Simulation summary

Compound  Symmetry  Functional  Result
YSn  Cmcm  r²SCAN  4d-projected local density of states at the Fermi level per eV per yttrium atom 0.76; 5s-projected local density of states at the Fermi level per eV per tin atom 0.005; 5p-projected local density of states at the Fermi level per eV per tin atom 0.25
Th(AsO₄)Cl  No. 12  r²SCAN  splitting of the top two valence bands 0.18 eV